Computed values

[r2SCAN on PBEsol geometries] W [Im-3m, no. 229], W-site Bi impurity at the screw dislocation (b = 1/2⟨111⟩), b = 1/2⟨111⟩, line direction ⟨111⟩, defect spacing of 8.2 Å along the line (remark: this method missed its lab check): binding energy to the dislocation (positive if they attract) = 1.23 eV
[DFT-HSE06] zinc-blende GeSi, gold substitutional on germanium (AuGe) (remark: spin-orbit coupling matters here, and is left out; less sure for a partly filled d or f shell; a charge may not be stable): transition level above valence band (-1/-2) = 0.94 eV, transition level below conduction band (-1/-2) = 0.16 eV